{"compound": "single Ag atom adsorbed on W(100)", "method": "r2SCAN+rVV10", "remark": "the slab's magnetism may be an artefact", "d_min(adatom–W) at the saddle point of the lowest-energy hopping path [angstrom]": 2.72, "Δz from the clean surface's topmost atom, at the saddle point of the hop with the lowest activation energy [angstrom]": 2.37, "q_Bader at the saddle point of the easiest hop [e]": -0.29, "abs(m_s) of the adatom from Hirshfeld partitioning, saddle point of the lowest-barrier hop [Bohr magnetons]": 0.00}